Simulation summary

Crystal	Space group	System	Method	Remark	Result
Sr₂CoGe	R3m, No. 160	+2% [0001] uniaxial strain	DFT-r2SCAN	-	electronic density of states near the Fermi level (within about 0.2 eV) 0.990 states/eV per atom; E_strain 1.532 meV per atom; uniaxial stress σ (positive in tension) 0.802 GPa
TiSnS₂Se₂	P-3m1, No. 164	-	rev-vdW-DF2	-	electronic density of states near the Fermi level (within about 0.2 eV) 0.146 states/eV per atom
Ti₂Cr	I4/mmm, No. 139	(001) plane strained biaxially by +3%	DFT-PBEsol	-	electronic density of states near the Fermi level (within about 0.2 eV) 1.838 states/eV per atom; average Fermi velocity 2.307 10⁵ m/s; E_strain 18.73 meV per atom; mean in-plane stress σ_∥ (positive = tensile) 6.306 GPa
YB₆	Pm-3m, No. 221	+3% [111] uniaxial strain	DFT-r2SCAN	-	electronic density of states near the Fermi level (within about 0.2 eV) 0.115 states/eV per atom; E_strain 2.749 meV per atom; uniaxial stress σ (positive in tension) 2.844 GPa
L12 PtNi₃	Pm-3m, No. 221	+3.6% [110]/[001] shear strain	optB86b-vdW+SOC	-	electronic density of states near the Fermi level (within about 0.2 eV) 1.718 states/eV per atom; maximum local spin moment 0.613 μ_B; largest orbital moment magnitude on any atom 0.095 μ_B
La₄ScSbSe₂	P2/m, No. 10	-	HISS	-	electronic density of states near the Fermi level (within about 0.2 eV) 0.409 states/eV per atom
HfTiSe2Te2	P3m1	at 1.5 GPa	rev-vdW-DF2	-	electronic density of states near the Fermi level (within about 0.2 eV) 0.359 states/eV per atom
ZrIr₂Co	P4/mmm, No. 123	-3.6% biaxial (100) strain at constant perpendicular cell length	DFT-r2SCAN	-	electronic density of states near the Fermi level (within about 0.2 eV) 0.723 states/eV per atom; average Fermi velocity 4.587 10⁵ m/s; E_strain 78.11 meV per atom; mean in-plane stress σ_∥ (positive = tensile) -26.02 GPa
Lu₂Cr₂C₃	C2/m, No. 12	-	r2SCAN-L	doubtful: the average over energy may be far from the value at the Fermi level itself, and can even change the other way	electronic density of states near the Fermi level (within about 0.2 eV) 0.600 states/eV per atom
Pd₆AuCu	P4/mmm, No. 123	-2.4% [001] uniaxial strain	DFT (LDA)	doubtful	electronic density of states near the Fermi level (within about 0.2 eV) 1.056 states/eV per atom
BaRuPF	P4/nmm, No. 129	+2% [100] uniaxial strain	revTPSS	-	electronic density of states near the Fermi level (within about 0.2 eV) 0.303 states/eV per atom
Ca₂Cd₄Zn₃Ga	P-4m2, No. 115	-	TASK	doubtful	electronic density of states near the Fermi level (within about 0.2 eV) 0.375 states/eV per atom
Co₂AgCu₃	P4/mmm, No. 123	in the Pt₂AgCu₃ lattice	r2SCAN+rVV10	-	electronic density of states near the Fermi level (within about 0.2 eV) 0.468 states/eV per atom; spin polarization near the Fermi level -37.02 %; maximum local spin moment 1.928 μ_B
Ni8N	Fm-3m	+1% uniaxial strain along [001]	DFT-PBEsol	-	electronic density of states near the Fermi level (within about 0.2 eV) 1.398 states/eV per atom; spin polarization near the Fermi level -41.34 %; maximum local spin moment 0.607 μ_B; MAE per atom (> 0 for easy axis) -0.004 meV per atom; uniaxial magnetocrystalline anisotropy constant K_u (positive for easy axis) -0.056 MJ/m³; m_L (most magnetic element) 0.021 μ_B
Au₅Al	P4/mmm, No. 123	(001) plane strained biaxially by -0.8%	DFT-PBEsol	-	electronic density of states near the Fermi level (within about 0.2 eV) 0.277 states/eV per atom; mean in-plane stress σ_∥ (positive = tensile) -1.211 GPa
Re2VS4Te2	P3m1	-	optB88-vdW	-	electronic density of states near the Fermi level (within about 0.2 eV) 0.609 states/eV per atom; spin polarization near the Fermi level -12.09 %; maximum local spin moment 0.804 μ_B
HgMnSSe	Cm, No. 8	in the HgZnSSe lattice	N12	-	electronic density of states near the Fermi level (within about 0.2 eV) 0.119 states/eV per atom; spin polarization near the Fermi level -36.89 %; maximum local spin moment 4.229 μ_B
Zr₃NbAl₂C₂	P3m1, No. 156	-	DFT (LDA)	-	electronic density of states near the Fermi level (within about 0.2 eV) 0.385 states/eV per atom
MoPt₄Ni₄	I4/mmm, No. 139	-	DFT-PBEsol	-	electronic density of states near the Fermi level (within about 0.2 eV) 1.276 states/eV per atom
LiSmS2	R-3m	-	PBEsol+SOC	-	electronic density of states near the Fermi level (within about 0.2 eV) 2.046 states/eV per atom; maximum local spin moment 5.095 μ_B; largest orbital moment magnitude on any atom 1.989 μ_B
SrCu₂GeSb₂	P-3m1, No. 164	(0001) plane strained biaxially by -2%	DFT-PBEsol	-	electronic density of states near the Fermi level (within about 0.2 eV) 0.120 states/eV per atom; E_strain 6.784 meV per atom; mean in-plane stress σ_∥ (positive = tensile) -2.550 GPa
V2Mn3CoGe2	R3m	-	DFT-PBEsol	doubtful: the average over energy may be far from the value at the Fermi level itself, and can even change the other way	electronic density of states near the Fermi level (within about 0.2 eV) 0.314 states/eV per atom
Heusler FeCo₂Ga	-	under 1.5 GPa pressure	DFT-r2SCAN	-	electronic density of states near the Fermi level (within about 0.2 eV) 0.368 states/eV per atom; average Fermi velocity 5.161 10⁵ m/s; spin polarization near the Fermi level -0.45 %; maximum local spin moment 2.908 μ_B
Ta4Mo2C3	P3m1	-	DFT (LDA)	-	electronic density of states near the Fermi level (within about 0.2 eV) 0.363 states/eV per atom
Ir₄HgTl₃	P4/mmm, No. 123	-	SCAN+rVV10	doubtful	electronic density of states near the Fermi level (within about 0.2 eV) 0.482 states/eV per atom
Ir₃Fe₃Cu₂	Cmmm, No. 65	-	DFT-r2SCAN	-	electronic density of states near the Fermi level (within about 0.2 eV) 0.650 states/eV per atom; spin polarization near the Fermi level -12.76 %; maximum local spin moment 3.215 μ_B
Ru₂Ir₃Ag₃	Pmm2, No. 25	-	DFT-HSE06	-	electronic density of states near the Fermi level (within about 0.2 eV) 0.912 states/eV per atom
PtCu5Al4	P3m1	-	r2SCAN+D3(BJ)-ATM+SOC	doubtful	electronic density of states near the Fermi level (within about 0.2 eV) 0.290 states/eV per atom
Sr₂Pd₄As₃	I-4m2, No. 119	(001) plane strained biaxially by -1%	DFT-PBEsol	-	electronic density of states near the Fermi level (within about 0.2 eV) 0.511 states/eV per atom; E_strain 1.901 meV per atom; mean in-plane stress σ_∥ (positive = tensile) -1.288 GPa
LaHgGa₂Al₄	P4/mmm, No. 123	-	vdW-DF-C09	-	electronic density of states near the Fermi level (within about 0.2 eV) 0.349 states/eV per atom
Sc2Rh4ZnPb	R-3m	-	DFT-PBEsol	-	electronic density of states near the Fermi level (within about 0.2 eV) 0.231 states/eV per atom; shear modulus (VRH average) 72.71 GPa; Young's modulus (Voigt–Reuss–Hill average) 190.7 GPa; elastic constant C11 276.3 GPa; elastic constant C12 120.9 GPa; elastic constant C13 111.3 GPa
ScAg₄Sn	F-43m, No. 216	-	LDA (VWN)	-	electronic density of states near the Fermi level (within about 0.2 eV) 0.672 states/eV per atom